Simulation summary

bare Mo(110) surface, surface Mo atom (bonded to 10 Mo, and to C of the adsorbate; level with the adsorbate-free surface's top heavy atom) beside the adsorbed product of the step Ru(dmbd)(CO)3 → Ru(dmbd)(CO)2* + CO* (dmbd = 2,3-dimethylbutadiene), adsorbed at a surface density of 0.89 × 10¹⁴ per cm² by r²SCAN on r²SCAN+rVV10 geometries (remark: the product may have lower forms) => Bader atomic charge q(Mo) in the electronic ground state 0.30 e, net Bader charge of the core-ionized molybdenum atom, core-hole charge included -0.17 e